Task: estimate the HISS result for self-trapped holes (a peroxide at charge +2) in amorphous In-Ga-Zn oxide (In:Ga:Zn = 1:4:1) (relative to the perfect film, E_F at the CBM) (remark: a learned potential made the glass; not checked against measurements, and a related check on crystals missed).
Answer: σ(E_form) across sites, E_F = E_VBM, charge +2 0.46 eV

Q: What does HISS give for self-trapped holes (a peroxide at charge +2) in amorphous In-Zn oxide (In:Zn = 5:1) (Fermi level at the conduction band minimum, against the perfect film) (remark: a learned potential made the glass; not checked against measurements, and a related check on crystals missed)?
A: The σ(E_form) across sites, E_F = E_VBM, charge +2 is 0.59 eV.